monoclinic Zn2CoMnO4 (zinc cobalt manganese oxide) (space group Pm) by r²SCAN+U, with HSE06's ε∞ => piezoelectric voltage coefficient g_33 along the direction of its maximum 134.1 mV m/N, maximum electromechanical coupling coefficient k_t² 8.2 %, maximum thickness-shear electromechanical coupling coefficient k² 17.2 %, maximum piezoelectric energy-harvesting FOM (e31,f)²/(ε_0ε_r) 19.6 GPa